{"compound": "a-InGaZnO₄ (cooling rate 270 K/ps)", "system": "O atom (bonded to 1 In and 3 Ga; 3.72 Å from the defect) at interstitial H (charge +1; as a hydroxyl; nearest metals Ga at 2.4 Å, Zn at 2.5 Å, Zn at 2.6 Å, In at 2.9 Å and Zn at 2.9 Å)", "method": "DFT-r2SCAN", "remark": "not checked against measurements; a learned potential made the glass; includes a lasting rearrangement of the glass; without the cell's charged background, about 0.2 eV higher per unit of positive charge; with the core hole its sign may differ", "initial-state O 1s core-level binding energy shift relative to the O average in the defect-free film [eV]": 0.60, "initial-state ΔBE(O 1s) vs. the same atom without the defect [eV]": 0.10}
{"compound": "amorphous ternary oxide containing gallium and zinc in a mole ratio of 5 to 1", "system": "O atom (bonded to 3 Ga; 3.40 Å from the defect) at an O vacancy (charge 0; the missing O was bonded to 2 Ga and 1 Zn; nearest metals Ga at 1.6 Å, Ga at 1.8 Å, Zn at 2.5 Å, Ga at 3.0 Å and Ga at 3.3 Å)", "method": "DFT-r2SCAN", "remark": "not checked against measurements; a learned potential made the glass; with the core hole its sign may differ", "initial-state O 1s core-level binding energy shift relative to the O average in the defect-free film [eV]": 0.43, "initial-state ΔBE(O 1s) vs. the same atom without the defect [eV]": 0.00}